Computed values

When a t-ZrO₂ (001) slab in vacuum (P42/nmc, 6 cation layers) (Miller indices referred to a 3.6 × 3.6 × 5.2 Å cell, under +1.5% biaxial strain, clean surfaces) is calculated with r2SCAN+rVV10 (remark: not checked against measurements), the in-plane normal stress of the equally strained bulk along the 5.16 Å lattice vector (positive in tension) is 8.38 GPa, the in-plane normal stress of the equally strained bulk transverse to the 5.16 Å lattice vector (positive in tension) is 8.38 GPa and the magnitude of the in-plane shear stress along the 5.16 Å cell edge in the bulk crystal at the same strain is 0.02 GPa.